Calculated properties

According to GGA-PBEsol, ordered Cs₀.₂₅Rb₀.₇₅H (Pm-3m, No. 221) (+0.75% [110] uniaxial strain) has a density of 2.964 g/cm³, a mean distance to the nearest neighbour of 3.014 Å, a shortest distance from Rb to its first shell of neighbours of 3.014 Å, a longest distance from Rb to its first shell of neighbours of 3.023 Å and a mean transverse strain of -0.176 %.

According to GGA-PBE, PtNiGeSi (Pm, No. 6) (under biaxial strain of -2% in the (010) plane) has a computed band gap of 0.00 eV.

At the vdW-DF-C09 level, SnPbO₂ (Cmc2₁, No. 36) shows a hole mass (harmonic mean over directions) of 1.541 m_e.

According to GGA-PBEsol, a 2D slab of BiSBr (strained +0.75% along both in-plane axes) has a mean distance to the nearest neighbour of 2.826 Å, a height between the outermost atoms of 6.400 Å, a shortest distance from Bi to its first shell of neighbours of 2.791 Å and a longest distance from Bi to its first shell of neighbours of 2.896 Å.

According to PBEsol+U, Pb₂SnTiO₆ (Imm2, No. 44) (remark: doubtful) has a mean electron mass of 0.35 electron masses.

At the GGA-PBEsol level, Y3ScIn4Ga4N12 (P3m1) shows a bulk modulus of 184 GPa.

At the SCAN level, TiSnSe4 (Cmmm) shows a density of states within about 0.2 eV of the Fermi level of 0.204 states/eV per atom.

According to GGA-PBE, WCo₂Al (P4/mmm, No. 123) has a volume of 12.3 Å³ per atom.